DFT results

manganese telluride (MnTe) in P63/mmc
functional: GGA-PBE
largest spin moment on one atom: 3.656 μB
lab value: ordered moment = 5 μB (NiAs type, for Mn)

Cs2MnTe2 in Ibam
functional: LDA
largest spin moment on one atom: 4.218 μB

Na2MgMn3O8 in R-3m
functional: PBE+U
largest spin moment on one atom: 3.220 μB

LiLaCrO4 in P4/nmm
functional: r²SCAN
largest spin moment on one atom: 1.990 μB